Calculated properties

formula, space group, case, observed, functional, remark, result
CdMg₂Te₃, Cc, Te antisite on the Cd site, -, r2SCAN+rVV10 with HSE06 band edges, -, double donor level (2+/+) above E_v 0.31 eV; double donor level (2+/+) below E_c 2.40 eV; donor level (+/0) above E_v 0.78 eV; donor level (+/0) below E_c 1.93 eV; acceptor level (0/-) above E_v 1.81 eV; acceptor level (0/-) below E_c 0.90 eV
CaMg₂N₂ (calcium magnesium nitride), P-3m1, C replacing N, -, HSE06 hybrid DFT, -, transition level (3+/+) above E_v 0.03 eV; transition level (3+/+) below E_c 3.22 eV; donor level (+/0) above E_v 0.57 eV; donor level (+/0) below E_c 2.69 eV; acceptor level (0/-) above E_v 1.33 eV; acceptor level (0/-) below E_c 1.92 eV
ordered Mg₀.₅Cd₀.₅Te, Pmn2₁, "Cd antisite on the Te site, at (0, 0.08, 0.37), Wyckoff 2a", -, r2SCAN+rVV10 with HSE06 band edges, further charges may be stable, unpaired-spin count for q = +2 0.00; unpaired-spin count for q = 0 0.00; unpaired-spin count for q = -1 1
HgO, P3221, -, "density 11.14 g/cm³ (trigonal), formation enthalpy -90.18 kJ/mol (trigonal, 298.15 K); HgO (Pnma): cohesive energy 400 kJ/mol, or 2.07 eV per atom (heats of formation)", r2SCAN+rVV10, -, energy above hull (E_hull) 0.0 meV per atom; crystal binding energy relative to isolated atoms 2.24 eV atom⁻¹; crystallographic density D_x 11.21 g/cc; formation energy with SOC -0.445 eV atom⁻¹
NbTmBa₂O₆, Fm-3m, vacant Ba site, -, HSE06 hybrid DFT, 4f levels left out, transition level (0/2-) above E_v 0.66 eV; transition level (0/2-) below E_c 3.84 eV
kieserite (MgSO₄·H₂O), -, native O interstitial, -, HSE06 hybrid DFT, -, double acceptor level (-/2-) above E_v 4.35 eV; double acceptor level (-/2-) below E_c 3.32 eV
In₂Mg₃Se₆(10-11) surface, R3, "top layer half a plane of Se, then Mg and Se and, on the other side, top layer half a plane of Se, then Se and Mg", -, r2SCAN+rVV10, -, mean specific surface energy 0.72 J/m2; mean tensile surface stress averaged over in-plane directions 0.3 N/m
α-quartz SiO2, P3221, Hf on Si's site next to N on O's site, -, PBE0, Hf_Si–N_O(+3) may not be converged, triple donor level (3+/2+) above E_v 0.63 eV
monocalcium aluminate-II, -, -, -, r2SCAN meta-GGA, -, nearest-neighbour Al–O distance 1.74 Å; nearest-neighbour Ca–O distance 2.29 Å
beta-silicon nitride, -, C replacing Si neighboring C replacing Si, -, HSE06 hybrid DFT, C_Si–C_Si(-4) may not be converged, transition level (2-/4-) above E_v 4.56 eV; transition level (2-/4-) below E_c 1.21 eV
DyKS₂, R-3m, P replacing S, -, r2SCAN+rVV10 with HSE06 band edges, 4f levels left out, triple donor level (3+/2+) above E_v 0.41 eV; triple donor level (3+/2+) below E_c 2.80 eV; double donor level (2+/+) above E_v 0.56 eV; double donor level (2+/+) below E_c 2.66 eV; donor level (+/0) above E_v 0.65 eV; donor level (+/0) below E_c 2.56 eV
SnCoY(100) surface, Pnma, "top layer Y, then Co", -, r2SCAN meta-GGA, -, work function 2.51 eV
Y₂.₅Sc₂.₅Ge₃, P6₃/mcm, randomly mixed alloy, -, r2SCAN meta-GGA, -, ΔE_mix 32.5 meV per atom; solid-solution interaction parameter W 0.208 eV per shared site; crystallographic density D_x 5.05 g/cc; relative volume deviation from Vegard's law 0.7 %
LaAs₂P₃, P2₁/m, "vacant As site, in the growth environment that most promotes this defect", -, r2SCAN with HSE06 band edges, -, formation energy (E_F = E_g/2) 0.96 eV
CdI2-type vanadium(II) chloride(0001) surface, P-3m1, "top layer Cl, then V, from the bulk band edges", -, r2SCAN+U+rVV10, -, conduction band minimum below the vacuum level 2.76 eV
monoclinic HfO2, P21/c, interstitial Mn, -, r2SCAN with HSE06 band edges, further charges may be stable, "0–0 transition energy for electron capture starting from charge state +3 3.53 eV; Franck–Condon shift for electron capture at charge +3 1.09 eV; mean energy of the phonons coupled to electron capture by a center of charge +3 58 meV; Huang–Rhys factor S (lower bound, electron capture, q = +3) 18.7; configuration-coordinate crossing-point barrier for electron capture by the +3 charge state 1.36 eV; emission peak energy for radiative electron capture in charge state +3 2.44 eV"
NbInBa₄O₈(010) surface, Cmmm, "top layer O, then Ba₂O", -, r2SCAN meta-GGA, -, γ_surf 0.58 J/m2
ScSiSe3, R-3, Cl on Se's site, -, r2SCAN+rVV10 with HSE06 band edges, -, transition level (+/-) above E_v 1.76 eV; transition level (+/-) below E_c 0.27 eV
ordered Mg₀.₅Zn₀.₅Ag(110) surface, Fm-3m, "top layer MgAg₂Zn, then MgAg₂Zn", -, r2SCAN meta-GGA, -, γ_surf 0.98 J/m2
ZnCdMg₂S₄, I-42m, H at an interstitial site, -, r2SCAN with HSE06 band edges, -, transition level (+/-) above E_v 2.31 eV; transition level (+/-) below E_c 1.15 eV
lakargiite (calcium zirconate), -, Ca antisite on the Zr site, -, r2SCAN with HSE06 band edges, further charges may be stable, 300 K emission peak width (FWHM) for capture of a CBM electron by the -1 charge state 0.71 eV
rhombohedral samarium oxyfluoride, -, "vacant O site, in the growth environment that most promotes this defect", -, r2SCAN with HSE06 band edges, further charges may be stable, formation energy (E_F = E_g/2) -1.30 eV
ordered Ga₀.₅Al₁.₅O₃, R-3, "neutral vacant Ga site, gallium-rich environment", -, r2SCAN meta-GGA, -, formation energy without structural relaxation 10.75 eV; total moment difference (final − initial) 3 μB
SrBi₆O₂₀P₄, P-1, "N replacing O, on the 2i (0.32, 0.91, 0.9) site", -, r2SCAN with HSE06 band edges, further charges may be stable, unpaired-spin count for q = +3 2; unpaired-spin count for q = -1 0.00